Calculated properties

1. α-cristobalite SiO2(101) surface with 4.9 single silanol groups per nm², O atom (in Cl3H2MoO2; bonded to H and Mo; donating an H bond to O; one of 2 alike) of the adsorbed product of the step O-MoOCl3* + H2O → O-MoCl3(OH)2* (earlier: MoOCl4 binds at O-H and loses Cl as HCl), surface concentration Γ = 0.61 nm⁻²: HSE06 ΔSCF on r2SCAN+rVV10 geometries (remark: its lab check passed, but had no case like this; the product may have lower forms) core-level O 1s binding energy (from the vacuum level of the adsorbate-free surface, calibrated to one measured line) 537.95 eV, core-level O 1s binding-energy shift (relative to the substrate's own line) -0.01 eV
2. OH-terminated m-HfO2(-111) (terminal OH: 2.3 nm⁻², bridging OH: 2.3 nm⁻²), O atom (bonded to C and Si, and to Hf of the surface) of intact adsorbed (3-aminopropyl)triethoxysilane, surface concentration Γ = 0.76 nm⁻²: HSE06 ΔSCF on r2SCAN+rVV10 geometries (remark: its lab check passed, but had no case like this; partly dissociated, with a bond stretched by over 18%; a bond of the surface opens) core-level O 1s binding energy (from the vacuum level of the adsorbate-free surface, calibrated to one measured line) 536.32 eV, core-level O 1s binding-energy shift (relative to the substrate's own line) 1.12 eV
3. bare, unpassivated amorphous Al2O3, surface O atom (bonded to 2 Al; 3.7 Å below the adsorbate-free surface's top heavy atom) beside reacted HF (split into F (on Al) and H (on O)), surface concentration Γ = 0.90 nm⁻²: r2SCAN ΔSCF on r2SCAN+rVV10 geometries (remark: its lab check passed, but had no case like this; one small patch, and a learned potential made the glass; other products may be lower) core-level O 1s binding energy (from the vacuum level of the adsorbate-free surface, calibrated to one measured line) 535.56 eV, core-level O 1s binding-energy shift (relative to the substrate's own line) -1.31 eV, initial-state part of the O 1s shift (relative to the substrate's own line) -1.26 eV, final-state (screening) part of the O 1s shift (relative to the substrate's own line) -0.05 eV
4. OH-terminated MgO(111) with a bridging OH density of 13.1 nm⁻², surface O atom (bonded to 3 Mg, and to Mg of the adsorbate; level with the adsorbate-free surface's top heavy atom) beside the adsorbed product of the step O-Mg(C5H5)* + H2O → O-Mg(OH)* + CpH (earlier: MgCp2 binds at O-H and loses Cp as CpH), surface concentration Γ = 1.09 nm⁻²: PBEsol ΔSCF on r2SCAN+rVV10 geometries (remark: its lab check passed, but had no case like this; the product may have lower forms) core-level O 1s binding energy (from the vacuum level of the adsorbate-free surface, calibrated to one measured line) 531.67 eV, core-level O 1s binding-energy shift (relative to the substrate's own line) -0.70 eV
5. clean m-ZrO2(-111), O atom (bonded to H and C, and to Zr of the surface; donating an H bond to O) of intact adsorbed MeOH, surface concentration Γ = 0.75 nm⁻²: HSE06 ΔSCF on r2SCAN+rVV10 geometries (remark: its lab check passed, but had no case like this) core-level O 1s binding energy (from the vacuum level of the adsorbate-free surface, calibrated to one measured line) 537.79 eV, core-level O 1s binding-energy shift (relative to the substrate's own line) 2.61 eV
6. bare, unpassivated amorphous InGaZnO4, surface O atom (bonded to Ga and In, and to Ga of the adsorbate; 0.1 Å below the adsorbate-free surface's top heavy atom) beside intact adsorbed GaMe3, surface concentration Γ = 0.86 nm⁻²: r2SCAN ΔSCF on r2SCAN+rVV10 geometries (remark: its lab check passed, but had no case like this; one small patch, and a learned potential made the glass; at best metastable, as a reacted form is lower) core-level O 1s binding energy (from the vacuum level of the adsorbate-free surface, calibrated to one measured line) 536.22 eV, core-level O 1s binding-energy shift (relative to the substrate's own line) 0.18 eV, initial-state part of the O 1s shift (relative to the substrate's own line) 0.02 eV, final-state (screening) part of the O 1s shift (relative to the substrate's own line) 0.16 eV